With DFT (PBEsol), we obtain for germanium replacing aluminum (site 1 of 5) in ScAl5N6 [P3m1] (site fraction 1/20) (remark: doubtful: the moment doesn't fit the electron count, so bands are partly filled on this k-mesh) a net spin magnetisation per cell of 0.875 Bohr magnetons and a maximum site-projected spin moment of 0.080 Bohr magnetons.
Calculations on Br substituting for Cl in Na3CrCl6 [P-31c] (1 in 24) with r2SCAN+rVV10 yield a net spin magnetisation per cell of 12 Bohr magnetons and a maximum site-projected spin moment of 2.841 Bohr magnetons.